r2SCAN+rVV10 predicts that Tl$_{2}$PbThSe$_{4}$ [P2/m] has a mean atoms-in-molecules (AIM) charge on Tl of 0.56 e, a mean atoms-in-molecules (AIM) charge on Pb of 0.95 e, a mean atoms-in-molecules (AIM) charge on Th of 2.20 e and a mean atoms-in-molecules (AIM) charge on Se of -1.07 e. DFT-r2SCAN gives Na2Li5Sn4 [R-3m] a mean atoms-in-molecules (AIM) charge on Na of 0.78 e, a mean atoms-in-molecules (AIM) charge on Li of 0.86 e and a mean atoms-in-molecules (AIM) charge on Sn of -1.46 e. r2SCAN+rVV10 predicts that Ba$_{3}$Te$_{2}$Se [P-3m1] has a mean atoms-in-molecules (AIM) charge on Ba of 1.42 e, a mean atoms-in-molecules (AIM) charge on Te of -1.40 e and a mean atoms-in-molecules (AIM) charge on Se of -1.46 e. DFT-r2SCAN gives Ca$_{2}$PtSi$_{3}$ [P6/mmm] a mean atoms-in-molecules (AIM) charge on Ca of 1.43 e, a mean atoms-in-molecules (AIM) charge on Pt of -1.81 e and a mean atoms-in-molecules (AIM) charge on Si of -0.35 e. DFT-r2SCAN gives Pt$_{2}$CoGa [I4/mmm] a mean atoms-in-molecules (AIM) charge on Pt of -0.69 e, a mean atoms-in-molecules (AIM) charge on Co of 0.54 e and a mean atoms-in-molecules (AIM) charge on Ga of 0.84 e. DFT-r2SCAN gives PbAlIrO$_{6}$ [P-31c] a mean atoms-in-molecules (AIM) charge on Pb of 2.09 e, a mean atoms-in-molecules (AIM) charge on Al of 2.59 e, a mean atoms-in-molecules (AIM) charge on Ir of 2.12 e and a mean atoms-in-molecules (AIM) charge on O of -1.13 e. DFT-r2SCAN predicts that Y$_{2}$PdZn$_{7}$ [P-4m2] has a mean atoms-in-molecules (AIM) charge on Y of 1.72 e, a mean atoms-in-molecules (AIM) charge on Pd of -0.90 e and a mean atoms-in-molecules (AIM) charge on Zn of -0.36 e. r2SCAN+U predicts that AgMnO$_{2}$ [Cmcm] has a mean atoms-in-molecules (AIM) charge on Ag of 0.54 e, a mean atoms-in-molecules (AIM) charge on Mn of 1.82 e and a mean atoms-in-molecules (AIM) charge on O of -1.18 e. DFT-r2SCAN predicts that Cs2KMg2F7 [I4/mmm] has a mean atoms-in-molecules (AIM) charge on Cs of 0.90 e, a mean atoms-in-molecules (AIM) charge on K of 0.89 e, a mean atoms-in-molecules (AIM) charge on Mg of 1.79 e and a mean atoms-in-molecules (AIM) charge on F of -0.90 e. DFT-r2SCAN gives cubic perovskite NdAlO$_{3}$ a mean atoms-in-molecules (AIM) charge on Nd of 2.22 e, a mean atoms-in-molecules (AIM) charge on Al of 2.60 e and a mean atoms-in-molecules (AIM) charge on O of -1.61 e. DFT-r2SCAN gives Y$_{5}$Ir$_{2}$O$_{12}$ [C2/m] a mean atoms-in-molecules (AIM) charge on Y of 2.25 e, a mean atoms-in-molecules (AIM) charge on Ir of 1.90 e and a mean atoms-in-molecules (AIM) charge on O of -1.25 e. DFT-r2SCAN predicts that CuP$_{3}$O$_{9}$ [Cc] has a mean atoms-in-molecules (AIM) charge on Cu of 1.67 e, a mean atoms-in-molecules (AIM) charge on P of 3.90 e and a mean atoms-in-molecules (AIM) charge on O of -1.49 e. DFT-r2SCAN predicts that YSc5Ga6 [Immm] has a mean atoms-in-molecules (AIM) charge on Y of 1.37 e, a mean atoms-in-molecules (AIM) charge on Sc of 1.37 e and a mean atoms-in-molecules (AIM) charge on Ga of -1.37 e. DFT-r2SCAN predicts that Sc$_{4}$ZrN$_{4}$ [I4/m] has a mean atoms-in-molecules (AIM) charge on Sc of 1.71 e, a mean atoms-in-molecules (AIM) charge on Zr of 1.02 e and a mean atoms-in-molecules (AIM) charge on N of -1.96 e. DFT-r2SCAN predicts that V$_{2}$Ni$_{3}$Ir$_{4}$ [C2/m] has a mean atoms-in-molecules (AIM) charge on V of 1.33 e, a mean atoms-in-molecules (AIM) charge on Ni of 0.05 e and a mean atoms-in-molecules (AIM) charge on Ir of -0.70 e. DFT-r2SCAN predicts that Sr$_{2}$ScNpS$_{6}$ [P2$_{1}$/c] has a mean atoms-in-molecules (AIM) charge on Sr of 1.57 e, a mean atoms-in-molecules (AIM) charge on Sc of 1.88 e, a mean atoms-in-molecules (AIM) charge on Np of 2.05 e and a mean atoms-in-molecules (AIM) charge on S of -1.18 e.